MnFe5Ni6 [P4/mmm, no. 123] (in the unit cell of MnPt5Ni6) was studied in PBEsol, where its net magnetization equals 1.80 μB per atom.